Calculated properties

Within HSE, Ta_Hf-Y_Hf in ferroelectric orthorhombic hafnia (lowest-energy configuration for each charge state) (remark: not checked against measurements) is found to have a ΔV_rel (q = -1, EF = EV) of 5.7 Å3 and a defect relaxation volume in charge state -1 at EF = E_CBM of 4.3 Å3.

Within HSE, Ti_Si-H_i in 4H-silicon carbide (P63mc) (lowest-energy configuration for each charge state) (remark: not checked against measurements) is found to have a ΔV_rel (q = +1, EF = EV) of 9.3 Å3, a defect relaxation volume in charge state +1 at EF = E_CBM of 9.6 Å3, a dE_f/dε_∥ ((001) biaxial strain, tension positive, charge state +1, EF = E_VBM) of -334 meV/%, a strain derivative of the defect formation energy for uniaxial stress along [100] (tensile strain positive), charge state +1, EF at the VBM, minimum over defect orientations of -135 meV/% and a strain coefficient of the formation energy (tension positive) for uniaxial loading along [100] with free lateral relaxation, most positive over orientations, charge +1, Fermi level at EV of -131 meV/%.

Hydrogen trapped by the tantalum vacancy in TaSi2 (tantalum disilicide) (P6222) (H with 2 Si and 1 Ta neighbors) was studied in r²SCAN (remark: rough, from a coarse k-mesh), where its V_rel equals -2.4 Å3.

Within HSE, Mg_Si-H_i in β-silicon nitride (lowest-energy configuration for each charge state) (remark: not checked against measurements) is found to have a ΔV_rel (q = -1, EF = EV) of 10.9 Å3, a defect relaxation volume in charge state -1 at EF = E_CBM of 8.6 Å3, a dE_f/dε_∥ ((001) biaxial strain, tension positive, charge state -1, EF = E_VBM) of -228 meV/%, a strain derivative of the defect formation energy for uniaxial stress along [100] (tensile strain positive), charge state -1, EF at the VBM, minimum over defect orientations of -99 meV/% and a strain coefficient of the formation energy (tension positive) for uniaxial loading along [100] with free lateral relaxation, most positive over orientations, charge -1, Fermi level at EV of -18 meV/%.

Within DD-r2SCAN, S_N-Ti_Al in wurtzite aluminum nitride (P63mc) (lowest-energy configuration for each charge state) (remark: not checked against measurements) is found to have a ΔV_rel (q = +1, EF = EV) of 16.0 Å3, a defect relaxation volume in charge state +1 at EF = E_CBM of 23.0 Å3, a dE_f/dε_∥ ((001) biaxial strain, tension positive, charge state +1, EF = E_VBM) of -308 meV/%, a strain derivative of the defect formation energy for uniaxial stress along [100] (tensile strain positive), charge state +1, EF at the VBM, minimum over defect orientations of -115 meV/% and a strain coefficient of the formation energy (tension positive) for uniaxial loading along [100] with free lateral relaxation, most positive over orientations, charge +1, Fermi level at EV of -98 meV/%.

Ga_Hf-H_i in HfZrO4 (HZO) (Pc) (ordered phase of the alloy, minimum-energy defect configuration at each q) was studied in r²SCAN (remark: not checked against measurements), where its ΔV_rel (q = -2, EF = EV) equals 3.4 Å3, its defect relaxation volume in charge state -2 at EF = E_CBM equals -0.7 Å3, its dE_f/dε_∥ ((001) biaxial strain, tension positive, charge state -2, EF = E_VBM) equals -47 meV/% and its strain derivative of the defect formation energy under uniaxial tension along [100], charge state -2, Fermi level at the VBM equals 33 meV/%.

Within r²SCAN, P trapped at a vacancy of Ti in TiAlN2 (I41/amd) (P next to 3 N, one Al atom moved from its own site to a site of Ti) (remark: rough, from a coarse k-mesh) is found to have a V_rel of 2.4 Å3.

Ni on Ga's site in zinc-blende GaP (F-43m) (in its lowest form at each charge) was studied in HSE (remark: the spin is unsure; not checked against measurements), where its relaxation volume in charge state 0 equals -5.8 Å3, its slope of the defect formation energy versus biaxial strain in the (001) plane (tensile positive) for charge state 0 equals 37 meV/% and its strain derivative of the defect formation energy under uniaxial tension along [110], charge state 0 equals 18 meV/%.

Sc on In's site next to a vacancy of In in bixbyite In2O3 (Ia-3) (in the lowest form on its migration path) was studied in r²SCAN (remark: a rival form or path lies close; an unsure charge correction; not checked against measurements), where its ΔV_rel (q = -3, EF = EV) equals 5.7 Å3 and its defect relaxation volume in charge state -3 at EF = E_CBM equals -10.5 Å3.

Ga_Al-H_i in α-aluminum oxide (lowest-energy configuration for each charge state) was studied in HSE (remark: not checked against measurements), where its ΔV_rel (q = +1, EF = EV) equals 5.9 Å3, its defect relaxation volume in charge state +1 at EF = E_CBM equals 14.1 Å3, its dE_f/dε_∥ ((001) biaxial strain, tension positive, charge state +1, EF = E_VBM) equals -55 meV/%, its strain derivative of the defect formation energy for uniaxial stress along [100] (tensile strain positive), charge state +1, EF at the VBM, minimum over defect orientations equals -53 meV/% and its strain coefficient of the formation energy (tension positive) for uniaxial loading along [100] with free lateral relaxation, most positive over orientations, charge +1, Fermi level at EV equals 5 meV/%.

Within HSE, Be on Ga's site next to S on O's site in beta-Ga2O3 (C2/m) (in its lowest form at each charge) (remark: not checked against measurements) is found to have a ΔV_rel (q = -1, EF = EV) of 2.7 Å3, a defect relaxation volume in charge state -1 at EF = E_CBM of -4.7 Å3, a dE_f/dε_∥ ((001) biaxial strain, tension positive, charge state -1, EF = E_VBM) of 62 meV/% and a strain derivative of the defect formation energy under uniaxial tension along [100], charge state -1, Fermi level at the VBM of 34 meV/%.

Mn_Ga-Si_Ga in wurtzite gallium nitride (P63mc) (lowest-energy configuration for each charge state) was studied in HSE (remark: not checked against measurements), where its ΔV_rel (q = +1, EF = EV) equals -3.7 Å3, its defect relaxation volume in charge state +1 at EF = E_CBM equals 2.4 Å3, its dE_f/dε_∥ ((001) biaxial strain, tension positive, charge state +1, EF = E_VBM) equals 21 meV/%, its strain derivative of the defect formation energy for uniaxial stress along [100] (tensile strain positive), charge state +1, EF at the VBM, minimum over defect orientations equals -17 meV/% and its strain coefficient of the formation energy (tension positive) for uniaxial loading along [100] with free lateral relaxation, most positive over orientations, charge +1, Fermi level at EV equals 19 meV/%.

Fluorine trapped by the boron vacancy in TaB2 (tantalum diboride) (P6/mmm) (F at a site neighboring 1 B) was studied in r²SCAN (remark: the real crystal is probably full of vacancies, unlike this ideal one; rough, from a coarse k-mesh), where its V_rel equals 7.9 Å3.

Within r²SCAN, F_i migration in Os (osmium) (P63/mmc) (at the highest-energy saddle point for 3D diffusion, F coordinated by 4 Os) (remark: rough, from a coarse k-mesh) is found to have a V_rel of 13.5 Å3.

Within HSEsol, F_O-Sr_La in rhombohedral LAO (R-3c) (lowest-energy configuration for each charge state) (remark: rough, as the host's stress is far from linear; depends on the cell's size; not checked against measurements) is found to have a relaxation volume in charge state 0 of 0.5 Å3, a slope of the defect formation energy versus biaxial strain in the (001) plane (tensile positive) for charge state 0 of 179 meV/%, a rate of change of the formation energy with uniaxial-stress tensile strain along [100], q = 0, lowest value over orientations of 32 meV/% and a strain derivative of the defect formation energy for uniaxial stress along [100] (tensile strain positive), charge state 0, maximum over defect orientations of 34 meV/%.

Au_Si-Na_i in diamond cubic silicon (lowest-energy configuration for each charge state) was studied in DD-r2SCAN, where its ΔV_rel (q = -1, EF = EV) equals 17.1 Å3, its defect relaxation volume in charge state -1 at EF = E_CBM equals 19.9 Å3, its biaxial strain coefficient of the defect formation energy ((001) plane, tensile positive), lowest value over all orientations, charge state -1, Fermi energy at the valence-band edge equals -136 meV/%, its upper bound over defect orientations of the formation energy change per unit tensile biaxial strain in the (001) plane, charge -1, Fermi level at VBM equals -130 meV/%, its strain derivative of the defect formation energy for uniaxial stress along [110] (tensile strain positive), charge state -1, EF at the VBM, minimum over defect orientations equals -96 meV/% and its strain coefficient of the formation energy (tension positive) for uniaxial loading along [110] with free lateral relaxation, most positive over orientations, charge -1, Fermi level at EV equals -31 meV/%.

Al_C-S_C in diamond (carbon) (lowest-energy configuration for each charge state) was studied in DD-r2SCAN, where its ΔV_rel (q = -1, EF = EV) equals 18.9 Å3, its defect relaxation volume in charge state -1 at EF = E_CBM equals 18.1 Å3, its biaxial strain coefficient of the defect formation energy ((001) plane, tensile positive), lowest value over all orientations, charge state -1, Fermi energy at the valence-band edge equals -1272 meV/%, its upper bound over defect orientations of the formation energy change per unit tensile biaxial strain in the (001) plane, charge -1, Fermi level at VBM equals -850 meV/%, its strain derivative of the defect formation energy for uniaxial stress along [110] (tensile strain positive), charge state -1, EF at the VBM, minimum over defect orientations equals -933 meV/% and its strain coefficient of the formation energy (tension positive) for uniaxial loading along [110] with free lateral relaxation, most positive over orientations, charge -1, Fermi level at EV equals -326 meV/%.

F on O's site next to Hf on Y's site in cubic Y2O3 (Ia-3) (in its lowest form at each charge) was studied in DD-r2SCAN (remark: the pair may not be bound; not checked against measurements), where its ΔV_rel (q = +2, EF = EV) equals -5.4 Å3, its defect relaxation volume in charge state +2 at EF = E_CBM equals 4.0 Å3, its biaxial strain coefficient of the defect formation energy ((001) plane, tensile positive), lowest value over all orientations, charge state +2, Fermi energy at the valence-band edge equals 42 meV/%, its upper bound over defect orientations of the formation energy change per unit tensile biaxial strain in the (001) plane, charge +2, Fermi level at VBM equals 62 meV/%, its strain derivative of the defect formation energy for uniaxial stress along [110] (tensile strain positive), charge state +2, EF at the VBM, minimum over defect orientations equals 10 meV/% and its strain coefficient of the formation energy (tension positive) for uniaxial loading along [110] with free lateral relaxation, most positive over orientations, charge +2, Fermi level at EV equals 25 meV/%.

Within r²SCAN, phosphorus trapped by the aluminum vacancy in PtAl2 (platinum dialuminide) (Fm-3m) (P with 4 Pt and 6 Al neighbors) (remark: rough, from a coarse k-mesh) is found to have a V_rel of -2.5 Å3.

Within HSE, Ga_As-N_As in zincblende gallium arsenide (F-43m) (lowest-energy configuration for each charge state) is found to have a ΔV_rel (q = -2, EF = EV) of -23.0 Å3, a defect relaxation volume in charge state -2 at EF = E_CBM of -60.8 Å3, a biaxial strain coefficient of the defect formation energy ((001) plane, tensile positive), lowest value over all orientations, charge state -2, Fermi energy at the valence-band edge of 115 meV/%, an upper bound over defect orientations of the formation energy change per unit tensile biaxial strain in the (001) plane, charge -2, Fermi level at VBM of 128 meV/%, a strain derivative of the defect formation energy for uniaxial stress along [110] (tensile strain positive), charge state -2, EF at the VBM, minimum over defect orientations of 50 meV/% and a strain coefficient of the formation energy (tension positive) for uniaxial loading along [110] with free lateral relaxation, most positive over orientations, charge -2, Fermi level at EV of 67 meV/%.

Within HSEsol, Na_Cu-Zn_Cu in cuprite (copper(I) oxide) (lowest-energy configuration for each charge state) (remark: not checked against measurements) is found to have a relaxation volume in charge state 0 of 6.5 Å3.

S_N-V_N in theta-tantalum nitride (P-6m2) (at the global minimum of its migration energy profile) was studied in GGA-PBEsol (remark: a rival form or path lies close; not checked against measurements), where its V_rel equals 8.8 Å3.

Si_Hf-Si_Hf in zircon-type hafnium silicate (lowest-energy configuration for each charge state) was studied in HSE (remark: not checked against measurements), where its ΔV_rel (q = +1, EF = EV) equals 10.5 Å3 and its defect relaxation volume in charge state +1 at EF = E_CBM equals 14.4 Å3.

Within DD-r2SCAN, Ca_Zr-Ge_Zr in monoclinic zirconium dioxide (lowest-energy configuration for each charge state) (remark: the pair may not be bound; not checked against measurements) is found to have a ΔV_rel (q = -4, EF = EV) of 22.2 Å3, a defect relaxation volume in charge state -4 at EF = E_CBM of 21.0 Å3, a dE_f/dε_∥ ((001) biaxial strain, tension positive, charge state -4, EF = E_VBM) of -414 meV/% and a strain derivative of the defect formation energy under uniaxial tension along [100], charge state -4, Fermi level at the VBM of -275 meV/%.

Within GGA-PBEsol, Ni on Be's site next to a vacancy of Be in wurtzite BeO (P63mc) (in the lowest form on its migration path) (remark: a rival form or path lies close; not checked against measurements) is found to have a ΔV_rel (q = -2, EF = EV) of 11.2 Å3 and a defect relaxation volume in charge state -2 at EF = E_CBM of -4.2 Å3.

Re on Si's site in zinc-blende SiGe (F-43m) (an ordered alloy, in its lowest form at each charge) was studied in HSE (remark: not checked against measurements), where its ΔV_rel (q = +1, EF = EV) equals 4.8 Å3, its defect relaxation volume in charge state +1 at EF = E_CBM equals 2.0 Å3, its dE_f/dε_∥ ((001) biaxial strain, tension positive, charge state +1, EF = E_VBM) equals -33 meV/% and its strain derivative of the defect formation energy under uniaxial tension along [110], charge state +1, Fermi level at the VBM equals -16 meV/%.

Within r²SCAN, S_i migration in Ni2Si (dinickel silicide) (Pnma) (rate-limiting saddle point for migration along [010], 6 Ni + 3 Si around S, Si host atoms displaced from ideal positions) (remark: rough, from a coarse k-mesh) is found to have a V_rel of 19.5 Å3.

Within r²SCAN, C_i-V_Ni in Ni3Si (trinickel silicide) (Pm-3m) is found to have a point-defect relaxation volume from a 216-site supercell calculation of 4.6 Å3, a distance from the point-defect atom to the closest nickel atom of 1.78 Å, an offset of the C atom from the centre of the vacant lattice site of 1.57 Å and a Bader charge on the C point-defect atom of -0.72 e.

Within r²SCAN, Ni_W-V_W in bcc tungsten (at the global minimum of its migration energy profile) (remark: the same calculation in PBEsol missed its lab check) is found to have a V_rel of -9.6 Å3.